DFT results

According to RPBE//r2SCAN+rVV10, the reaction SiHCl3(g) → SiCl3* + H* (dissociative adsorption) at the two atoms of the upper terrace's last dimer (bare Si and bare Si) on clean 2×1-reconstructed Si(001) surface containing rebonded SB steps (A = 4.73 nm² per surface cell) (remark: not checked against measurements; the steps were kept buckled, though a level form with spins is lower in some methods) has an adsorption energy before reaction (negative if bound) of 0.18 eV and a reaction energy (from the separated reactants to the product) of -1.56 eV.

According to rev-vdW-DF2//r2SCAN+rVV10, the etch step (*O)2HfF2 + HF(g) → (*O)HfF3 + *OH (HF breaking the Hf-O back bond; once the site has reacted with 1 HF; Hf in place of the reacting Si atom; the site also has a dative bond to *OH) on (101)-oriented α-cristobalite SiO₂ with 4.9 single surface silanol groups per square nanometer (simulation cell of 1.63 nm²) (remark: not checked against measurements) has an adsorption energy before reaction (negative if bound) of -0.64 eV and a reaction energy (from the separated reactants to the product) of -0.49 eV.

At the r2SCAN+rVV10 level, the etch step (*Ge)2(*SiH)GeH + H2O(g) → (*Ge)(*SiH)GeH(OH) + *GeH (H2O breaking the Ge-Ge back bond) on Si₀.₅Ge₀.₅(100)-(2×1) with one H per dimer atom (surface area of 1.22 nm² per cell) (remark: not checked against measurements; one random arrangement of the alloy) shows an adsorption energy before reaction (negative if bound) of -0.25 eV and a reaction energy (from the separated reactants to the product) of 0.69 eV.